DFT results

Task: estimate the HSE06+D3(BJ)//r2SCAN+rVV10 result for a supported Mo_6 cluster on a single layer of MoS2 (lowest form found, unreacted with the surface) (remark: the same calculation in r2SCAN+rVV10 missed its lab check).
Answer: per-atom dissociation energy of the supported cluster into isolated adatoms 1.90 eV and average binding energy per atom of the supported cluster, free-atom reference (positive = bound) 3.37 eV

Task: estimate the r2SCAN ΔSCF result for an O atom (neighbours Zn at 1.84 Å (which has 4 O), Ga at 1.92 Å (4 O), In at 2.08 Å (5 O); 3.6 Å from the defect) at interstitial H (charge -1; as H on metal; nearest metals Ga at 1.7 Å, In at 2.0 Å, In at 2.4 Å, In at 3.2 Å and Ga at 3.4 Å) in amorphous InGaZnO4 with a low mass density of 4.75 g cm⁻³ (remark: not checked against measurements; a learned potential made the glass; usually not the lowest form at this charge; without the cell's charged background, about 0.2 eV higher per unit of positive charge).
Answer: O 1s binding energy relative to the average for oxygen in the defect-free film -0.45 eV

Task: estimate the HSE result for a substitutional Na impurity at the Ga site (Na(Ga)) in alpha-GaN (charge -1, spin 1/2, about Cs symmetry, nucleus: Na with 4 N at 2.19 to 2.26 Å, part of the defect, 2.26 Å from the atom with the most spin) (remark: the isotropic part lacks core polarization).
Answer: isotropic hyperfine constant A_iso of ²³Na -7.92 MHz and anisotropic ²³Na hyperfine constant b (A∥ = a + 2b) 10.7 MHz

Q: What does harmonic transition-state theory on RPBE//rev-vdW-DF2 give for the reaction Cu(hfac)(vtms)* → Cu(vtms)* + hfac* on Al-terminated θ-CuAl2(001) (hfac: hexafluoroacetylacetonate, vtms: vinyltrimethylsilane, SiC5H12) (remark: the surface itself rearranges; the barrier may be too low, as DFT didn't follow the whole path; it probably has a faster way to split)?
A: The log10 of the site-normalized backward rate constant in s⁻¹ at unit coverages, 300 °C is 3.3.